At the r2SCAN+U level, a (0 2 -3)-oriented surface of Nd8Cr7IrO24 (neodymium chromium iridium oxide) (P-1, #2) shows a surface energy of 1.61 J/m2.

At the r²SCAN level, ScNi3Ge2 (scandium nickel germanide) (C2/m, #12) shows a density of 7.31 g/cm³, an energy above competing phases of 7 meV/atom, a cohesive energy of 4.85 eV/atom and a states at Fermi level of 0.53 per eV per atom.

According to r2SCAN+rVV10, SiTe (Cmc21) has a density of 4.51 g/cm³, an energy above competing phases of 58 meV/atom and a cohesive energy of 3.68 eV/atom.

At the r²SCAN level, a (1 2 1)-oriented surface of Nb2NiSi2 (niobium nickel silicide) (Immm, #71) (remark: on (121), next to Nb and Ni) shows a barrier to splitting adsorbed H2 in r2SCAN of 0.06 eV and a transition-state energy for splitting H2 in r2SCAN of -0.43 eV.